DFT results

| formula | symmetry | case | method | remark | result |
|---|---|---|---|---|---|
| Mo2O3 | #167 | +1.5% [11-20] uniaxial strain, lateral dimensions fixed | HSE12s | - | D(E) averaged from about 0.2 eV below to about 0.2 eV above E_F 0.113 states/eV per atom |
| NbTiZr2N4 | #139 | - | DFT-PBEsol | - | D(E) averaged from about 0.2 eV below to about 0.2 eV above E_F 0.428 states/eV per atom; arithmetic mean of the Voigt and Reuss shear moduli 167.4 GPa; Hill Young's modulus E_H 420.9 GPa; stiffness matrix element C11 626.8 GPa; stiffness matrix element C12 122.6 GPa; stiffness matrix element C13 118.7 GPa |
| NiZrGe | #189 | - | DFT (r2SCAN) | - | D(E) averaged from about 0.2 eV below to about 0.2 eV above E_F 0.492 states/eV per atom |
| ZnHfAl | #107 | - | DFT-PBEsol | - | D(E) averaged from about 0.2 eV below to about 0.2 eV above E_F 0.533 states/eV per atom; average Fermi velocity 5.010 10⁵ m/s; arithmetic mean of the Voigt and Reuss shear moduli 45.70 GPa; Hill Young's modulus E_H 120.4 GPa; stiffness matrix element C11 170.8 GPa; stiffness matrix element C12 78.45 GPa |
| GaPtPdTi | #216 | - | r²SCAN+SOC | - | D(E) averaged from about 0.2 eV below to about 0.2 eV above E_F 0.719 states/eV per atom |
| Cu2ZnMg2O5 | #44 | in the Mg2ZnCd2O5 lattice | r²SCAN+rVV10 | - | D(E) averaged from about 0.2 eV below to about 0.2 eV above E_F 0.368 states/eV per atom; spin polarization near the Fermi level -99.83 %; largest atomic spin magnetic moment 0.633 μB |
| Ti2Si3 | #43 | - | TM | - | D(E) averaged from about 0.2 eV below to about 0.2 eV above E_F 0.584 states/eV per atom |
| Mg3La3Zn2Al | P-62m | - | MS0 | - | D(E) averaged from about 0.2 eV below to about 0.2 eV above E_F 0.711 states/eV per atom |
| Co2HfSi2 | I4/mmm | +3% biaxial strain in the (100) plane, other dimensions held | BLYP | - | D(E) averaged from about 0.2 eV below to about 0.2 eV above E_F 0.626 states/eV per atom; E_strain 28.29 meV per atom; average in-plane normal stress (+ tensile, − compressive) 10.17 GPa |
| Au2RhLu | #123 | in the ScRhAu2 lattice | BEEF-vdW | - | D(E) averaged from about 0.2 eV below to about 0.2 eV above E_F 0.138 states/eV per atom |
| In3MgBa2 | #8 | - | r²SCAN+D3(BJ)-ATM | - | D(E) averaged from about 0.2 eV below to about 0.2 eV above E_F 0.483 states/eV per atom |
| Ti2NiHfSi4 | #6 | - | AM05 | doubtful: it relaxed to a cell whose proportions differ from the given one's by over 8% | D(E) averaged from about 0.2 eV below to about 0.2 eV above E_F 0.581 states/eV per atom |